gas-phase oxygen atom transfer reaction Co(CH$_{2}$CHCH$_{2}$)(CO)$_{2}$ + N$_{2}$O → CoO(CH$_{2}$CHCH$_{2}$)(CO)$_{2}$ + N$_{2}$ | transition-state theory with Eckart tunneling on ωB97M-V//ωB97X-D3(BJ) (remark: this method missed its lab check on rates; needs a change of spin, so may be far slower; another path, which needs no crossing of spins, may set the rate; a far lower saddle may exist) | log10 of the rate constant in cm³ molecule⁻¹ s⁻¹ (100 °C, triplet path, high-pressure limit) -25.2 | log10 of the rate constant in cm³ molecule⁻¹ s⁻¹ (200 °C, triplet path, high-pressure limit) -22.5 | log10 of the rate constant in cm³ molecule⁻¹ s⁻¹ (300 °C, triplet path, high-pressure limit) -20.7 | log10 of the rate constant in cm³ molecule⁻¹ s⁻¹ (400 °C, triplet path, high-pressure limit) -19.4
ordered Mg$_{0.75}$Cd$_{0.25}$Te (space group P-43m, No. 215), Au-on-Cd substitution, an ordered alloy | r2SCAN+rVV10 with HSE06 band edges (remark: a further charge may be stable; this method missed its lab check) | highest stable charge 0.00 e | lowest stable charge -1 e
crystalline germanium (Fd-3m) with 6.8×10²⁰ cm⁻³ of magnesium impurities occupying 1.56% of the lattice sites, periodic array of neutral dopants, at the undoped r2SCAN lattice, no spin-orbit coupling, conduction band edge taken at L | r2SCAN meta-GGA (remark: not checked against measurements; the band is ill-defined at some k-points) | spectral weight kept by the unfolded band (at the Fermi surface) 61 % | share of the band on Mg (at the Fermi surface) 2.5 % | share of the band on the replaced atom before doping (at the Fermi surface) 1.6 %
hexagonal La$_{2}$O$_{3}$ (space group P-3m1, No. 164), Ge-Al pair (Ge$_{\mathrm{La}}$–Al$_{\mathrm{La}}$), charge -1 | r2SCAN meta-GGA | Bader charge of La (mean over 2 atoms 5.9 Å from the defect's centre) 2.08 e | Bader charge of La (one atom 6.9 Å from the defect's centre) 2.09 e